Computed values

Formula  Symmetry  Functional  Result
tetragonal PtRh<sub>3</sub>La<sub>2</sub>P<sub>4</sub>  P-4m2  r2SCAN  magnitude of the spin contribution to the platinum magnetic moment in the presence of SOC 0.19 μ_B
trigonal RhMnTeO<sub>6</sub>  P-31c  r2SCAN+U  magnitude of the spin contribution to the manganese magnetic moment in the presence of SOC 4.11 μ_B; magnitude of the spin contribution to the rhodium magnetic moment in the presence of SOC 0.30 μ_B; net spin magnetic moment including spin–orbit interaction 4.01 μB per formula unit
orthorhombic PuPaCa<sub>2</sub>O<sub>8</sub>  Cmmm  r2SCAN  magnitude of the spin contribution to the plutonium magnetic moment in the presence of SOC 0.99 μ_B; net spin magnetic moment including spin–orbit interaction 0.95 μB per formula unit
monoclinic Pu<sub>2</sub>AcK<sub>3</sub>S<sub>6</sub>  C2/m  r2SCAN+rVV10  magnitude of the spin contribution to the plutonium magnetic moment in the presence of SOC 4.58 μ_B; net spin magnetic moment including spin–orbit interaction 9.71 μB per formula unit
Na3Mg2NpS6  C2/m  r2SCAN  magnitude of the spin contribution to the neptunium magnetic moment in the presence of SOC 2.16 μ_B
cubic IrLaRa<sub>2</sub>O<sub>6</sub>  Fm-3m  r2SCAN  magnitude of the spin contribution to the iridium magnetic moment in the presence of SOC 0.78 μ_B; net spin magnetic moment including spin–orbit interaction 1.81 μB per formula unit
triclinic Mn<sub>2</sub>BiRbCl<sub>8</sub>  P-1  r2SCAN+U+rVV10  magnitude of the spin contribution to the manganese magnetic moment in the presence of SOC 4.40 μ_B
orthorhombic Al<sub>5</sub>PtV<sub>6</sub>  Immm  r2SCAN  magnitude of the spin contribution to the vanadium magnetic moment in the presence of SOC 1.65 μ_B
orthorhombic Pt<sub>2</sub>MnMg  Cmmm  r2SCAN  magnitude of the spin contribution to the manganese magnetic moment in the presence of SOC 4.05 μ_B
cubic PtNi<sub>5</sub>Se<sub>8</sub>  F-43m  r2SCAN  magnitude of the spin contribution to the nickel magnetic moment in the presence of SOC 0.36 μ_B; net spin magnetic moment including spin–orbit interaction 0.85 μB per formula unit
orthorhombic Fe<sub>11</sub>WY  Imm2  r2SCAN  magnitude of the spin contribution to the yttrium magnetic moment in the presence of SOC 0.34 μ_B; magnitude of the spin contribution to the tungsten magnetic moment in the presence of SOC 0.70 μ_B; net spin magnetic moment including spin–orbit interaction 25.86 μB per formula unit
CuAuO2  I4122  r2SCAN  magnitude of the spin contribution to the copper magnetic moment in the presence of SOC 0.35 μ_B; magnitude of the spin contribution to the gold magnetic moment in the presence of SOC 0.17 μ_B; net spin magnetic moment including spin–orbit interaction 0.15 μB per formula unit